Calculated properties

[r2SCAN] Sn2GeSSe5, sheet (remark: doubtful): CBM depth below vacuum = 5.50 eV
[HSE06] monoclinic ordered W0.75Mo0.25S2 [#8], 2D sheet, 1 monolayer: CBM depth below vacuum = 3.71 eV